Simulation summary

With r²SCAN, we obtain for TmPd2Si2 (#139) (remark: without LO-TO splitting) a highest-frequency Γ mode without LO–TO splitting of 467 cm-1.

Calculations on GaSb3(PO4)6 (#146) with r²SCAN (remark: without LO-TO splitting) yield a highest-frequency Γ mode without LO–TO splitting of 1315 cm-1.

With r²SCAN, we obtain for ZnWO4 (#13) (remark: without LO-TO splitting) a highest-frequency Γ mode without LO–TO splitting of 901 cm-1. As measured, ZnWO4 (P2/c) has a highest zone-centre phonon of 906.9 cm⁻¹ (wolframite, highest Raman-active mode (Ag); infrared modes not listed, Raman spectroscopy).

With r²SCAN, we obtain for Na2GdCl5 (Pnma) (remark: without LO-TO splitting) a highest-frequency Γ mode without LO–TO splitting of 274 cm-1.